Within DFT-r2SCAN, Sc₅P₃ (P6₃/mcm) is found to have a net magnetic moment of 0.0 μB/atom.
Within DFT-HSE06, Tl₂RuF₆ (C2/m) is found to have a theoretical least direct gap of 2.50 eV.
Within DFT-r2SCAN, UCo (I2₁3) is found to have a reflectance (450 nm) of 63 %, a reflectance (550 nm) of 63 %, a reflectance (633 nm) of 64 % and a reflectance (650 nm) of 64 %.
LiTiO(AsO4) (Pnma) was studied in DFT-r2SCAN, where its electron mass (along b) equals 3.3 m_e and its electron mass (along a) equals 32 m_e.
Y₂Rh₃PdGa₄ (P-4m2) was studied in DFT-r2SCAN, where its reflectance (450 nm) equals 54 %, its reflectance (550 nm) equals 51 %, its reflectance (633 nm) equals 55 % and its reflectance (650 nm) equals 57 %.
Within r2SCAN+rVV10, cesium dimolybdate (C2/m) is found to have an energy above hull of 71 meV/atom, a cohesive energy of 5.26 eV/atom and a density of 3.91 g/cm³.
Within DFT-r2SCAN, Y₃CuZn₂ (Cmmm) is found to have a quadrupole coupling size (Zn) of 0.364 MHz and a highest NQR line (Zn) of 0.097 MHz.
Tl₃La₂BiSe₆ (C2/m) was studied in r2SCAN+rVV10 shifted to the HSE06 gap, where its theoretical onset above band gap equals 0.89 eV, its onset of direct absorption at 10 per μm equals 2.54 eV, its direct absorption at 589 nm equals 0.00 per μm and its efficiency of an ideal solar cell 0.5 μm thick by direct absorption equals 9.7 %.